DFT results

Compound	Case	Theory	Result
homogeneous gas reaction in which TaI5 and SiH(CH3)3 swap ligands to yield TaHI4 and SiI(CH3)3	-	ωB97X-D3(BJ)	newly formed Ta–H bond distance in product 1 1.72 angstrom; Mayer bond order of the first product's new tantalum–hydrogen bond 0.93; Hirshfeld charge q(Ta) in the first product 0.34 e; d(Si–I) of the new bond in the second product 2.45 angstrom; Si–I Mayer bond order in the second product (new bond) 1.06; Hirshfeld charge on Si in the second product 0.35 e
reactant complex of the gas-phase insertion TaH3Cp2 + GeH2 → TaH2(GeH3)Cp2	in the singlet electronic state	ωB97X-D3(BJ)	Ta–H distance (bond broken in the reaction) 1.84 angstrom; Ta-H MBO (bond broken on reaction) 0.58; d(Ta–Ge) for the bond formed by the reaction 3.19 angstrom; Mayer bond order of the new Ta–Ge bond made by the reaction 0.43; d(Ge–H) for the bond formed by the reaction 1.81 angstrom; Mayer bond order of the new Ge–H bond made by the reaction 0.37
homogeneous gas reaction in which TaH2(CH3)Cl2 and AlH3 swap ligands to yield TaH3Cl2 and AlH2(CH3)	-	ωB97X-D3(BJ)	newly formed Ta–H bond distance in product 1 1.73 angstrom; Mayer bond order of the first product's new tantalum–hydrogen bond 0.95; Hirshfeld charge q(Ta) in the first product 0.52 e; d(Al–C) of the new bond in the second product 1.95 angstrom; Al–C Mayer bond order in the second product (new bond) 1.07; Hirshfeld charge on Al in the second product 0.52 e
reaction of TaH(CH3)2Cl2 with H2 to form TaH2(CH3)Cl2 and CH4 in the gas phase	-	ωB97X-D3(BJ)	newly formed Ta–H bond distance in product 1 1.75 angstrom; Mayer bond order of the first product's new tantalum–hydrogen bond 0.99; Hirshfeld charge q(Ta) in the first product 0.59 e; d(H–C) of the new bond in the second product 1.10 angstrom; H–C Mayer bond order in the second product (new bond) 1.00